Computed values

r²SCAN predicts that gallium incorporated on the aluminum sublattice (site 2 of 3) in FeAl6 in Cmcm (sublattice concentration 1/24) has an electronic DOS in a window of about ±0.4 eV centered on the Fermi energy of 0.312 states/eV per atom. PBEsol predicts that PdPtNi3GeSi3 in Pm has an electronic DOS in a window of about ±0.4 eV centered on the Fermi energy of 0.358 states/eV per atom and a Pd2Ni3GeSi3–Pt2Ni3GeSi3 mixing energy (Amm2 endmembers as reference) of -4.414 meV atom⁻¹. PBEsol gives neutral boron at an interstitial site in Ca2MgGa3Al4 in P-4m2 (30-atom host supercell) an electronic DOS in a window of about ±0.4 eV centered on the Fermi energy of 0.310 states/eV per atom. HSE06 predicts that phosphorus incorporated on the germanium sublattice (site 14 of 14) in ordered Sn0.125Ge0.875 in Pm (x_P = 7.14%) has an electronic DOS in a window of about ±0.4 eV centered on the Fermi energy of 0.159 states/eV per atom. LDA gives sulfur incorporated on the boron sublattice in CrB-type NiB (sublattice concentration 1/12) an electronic DOS in a window of about ±0.4 eV centered on the Fermi energy of 0.414 states/eV per atom. PBEsol gives Co3GaAl2Zn in C2/m an electronic DOS in a window of about ±0.4 eV centered on the Fermi energy of 0.535 states/eV per atom, a near-E_F spin polarization of 5.95 % and a largest local magnetic moment (spin contribution) of 0.202 μB. LDA gives Pb substituting for Ti (next to 4 Nb and 8 Si) in Ti2NbVSi4 in Pmmm (12.5% Pb) an electronic DOS in a window of about ±0.4 eV centered on the Fermi energy of 0.560 states/eV per atom. HISS predicts that V2CoNi2Si4 in P3m1 has an electronic DOS in a window of about ±0.4 eV centered on the Fermi energy of 0.191 states/eV per atom, a near-E_F spin polarization of -10.34 % and a largest local magnetic moment (spin contribution) of 2.045 μB. r²SCAN gives BaCu3O4 in Cmmm an electronic DOS in a window of about ±0.4 eV centered on the Fermi energy of 0.051 states/eV per atom, a near-E_F spin polarization of 48.54 % and a largest local magnetic moment (spin contribution) of 0.567 μB. HISS predicts that a neutral hafnium vacancy (site 2 of 3) in Hf3Ta2NbN6 in P3m1 (48-atom host supercell) has an electronic DOS in a window of about ±0.4 eV centered on the Fermi energy of 0.212 states/eV per atom. MS1 gives YMn2Si2 in I4/mmm an electronic DOS in a window of about ±0.4 eV centered on the Fermi energy of 0.473 states/eV per atom, a near-E_F spin polarization of -27.98 % and a largest local magnetic moment (spin contribution) of 2.144 μB. Measurements on it find an ordered moment of 2.4 μB (for Mn). PBEsol gives a neutral Al-on-Pd antisite in Ba2Pd6AlB in C2/m (30-atom cell) an electronic DOS in a window of about ±0.4 eV centered on the Fermi energy of 0.414 states/eV per atom. PBEsol+SOC gives RuCo2Ni2RhAl6 in Pmm2 an electronic DOS in a window of about ±0.4 eV centered on the Fermi energy of 0.420 states/eV per atom, a largest local magnetic moment (spin contribution) of 0.450 μB and a largest magnitude of the atomic orbital moment μ_L of 0.021 μB. LDA predicts that neutral helium at an interstitial site in MgRh4Al3 in P4/mmm (32-atom host supercell) has an electronic DOS in a window of about ±0.4 eV centered on the Fermi energy of 0.204 states/eV per atom. PBEsol predicts that arsenic incorporated on the germanium sublattice in GaGeSb in P-3m1 (sublattice concentration 1/8) has an electronic DOS in a window of about ±0.4 eV centered on the Fermi energy of 0.154 states/eV per atom. PBEsol predicts that copper incorporated on the vanadium sublattice in V2AlC MAX phase (sublattice concentration 1/16) has an electronic DOS in a window of about ±0.4 eV centered on the Fermi energy of 0.551 states/eV per atom. r2SCAN+SOC predicts that Nb2Pt9Au in P4/mmm has an electronic DOS in a window of about ±0.4 eV centered on the Fermi energy of 0.467 states/eV per atom. HSE06 gives a neutral scandium vacancy (8-fold site) in Sc3Rh4Ga in R-3m (32-atom host supercell) an electronic DOS in a window of about ±0.4 eV centered on the Fermi energy of 0.245 states/eV per atom. PBEsol predicts that indium incorporated on the palladium sublattice (site 1 of 3) in Co4Pd3Ni3 in P3m1 (x_In = 8.33%) has an electronic DOS in a window of about ±0.4 eV centered on the Fermi energy of 1.123 states/eV per atom, a near-E_F spin polarization of -63.27 %, a total spin magnetic moment of the cell of 38.96 μB and a largest local magnetic moment (spin contribution) of 1.904 μB. r²SCAN gives Pt substituting for Sn in NiAs-type SnCu in P63/mmc (1 in 16) an electronic DOS in a window of about ±0.4 eV centered on the Fermi energy of 0.337 states/eV per atom. vdW-DF predicts that ZrNi2Si2 in I4/mmm has an electronic DOS in a window of about ±0.4 eV centered on the Fermi energy of 0.603 states/eV per atom. r2SCAN+rVV10 gives PdSnF6 in P-31c an electronic DOS in a window of about ±0.4 eV centered on the Fermi energy of 0.636 states/eV per atom. WC gives iodine incorporated on the sulfur sublattice (site 1 of 2) in Y4CS3 in I4/mmm (sublattice concentration 1/12) an electronic DOS in a window of about ±0.4 eV centered on the Fermi energy of 0.326 states/eV per atom. PBEsol gives Ca6Sb5P in P31m an electronic DOS in a window of about ±0.4 eV centered on the Fermi energy of 0.184 states/eV per atom and a CaP–CaSb mixing energy (P-62m endmembers as reference) of 30.59 meV atom⁻¹. PBEsol gives MgY2Zn3Cd in Cm an electronic DOS in a window of about ±0.4 eV centered on the Fermi energy of 0.608 states/eV per atom, a Voigt–Reuss–Hill shear modulus of 33.43 GPa, a Young's modulus E in the Hill approximation of 86.17 GPa, a frequency of the highest optical mode at Γ in the computed cell of 285.1 cm^-1, a MgY2Zn4–MgY2Cd4 mixing energy (C2/m endmembers as reference) of 22.70 meV atom⁻¹ and a ν_VRH of 0.289. r²SCAN predicts that Nb6Ag3Hg in Amm2 has an electronic DOS in a window of about ±0.4 eV centered on the Fermi energy of 0.569 states/eV per atom, a Voigt–Reuss–Hill shear modulus of 57.56 GPa, a Young's modulus E in the Hill approximation of 153.0 GPa, a Nb3Ag2–Nb3Hg2 mixing energy (I4/mmm endmembers as reference) of -19.80 meV atom⁻¹, a ν_VRH of 0.329 and an aggregate compressional wave velocity V_P of 4.760 km/s. r²SCAN gives PuCoAl in P-62m (remark: doubtful) an electronic DOS in a window of about ±0.4 eV centered on the Fermi energy of 1.280 states/eV per atom, a near-E_F spin polarization of 46.00 % and a largest local magnetic moment (spin contribution) of 4.682 μB. HSE06 gives tungsten incorporated on the molybdenum sublattice (site 1 of 3) in TiMo3Al12 in Cm (sublattice concentration 1/6) (remark: doubtful: the average over energy may be far from the value at the Fermi level itself, and can even change the other way) an electronic DOS in a window of about ±0.4 eV centered on the Fermi energy of 0.257 states/eV per atom. HSE06 predicts that germanium incorporated on the niobium sublattice in A15 Nb3Ir (sublattice concentration 1/24) has an electronic DOS in a window of about ±0.4 eV centered on the Fermi energy of 0.468 states/eV per atom. PBEsol predicts that Pd substituting for Ni in Ir2NiCu2Al3 in Cmm2 (1 in 4) has an electronic DOS in a window of about ±0.4 eV centered on the Fermi energy of 0.487 states/eV per atom. PBEsol predicts that niobium incorporated on the hafnium sublattice in HfSb in P213 (sublattice concentration 1/16) has an electronic DOS in a window of about ±0.4 eV centered on the Fermi energy of 0.407 states/eV per atom. OFR2 predicts that Mg12AuIn3 in P4/mmm has an electronic DOS in a window of about ±0.4 eV centered on the Fermi energy of 0.426 states/eV per atom.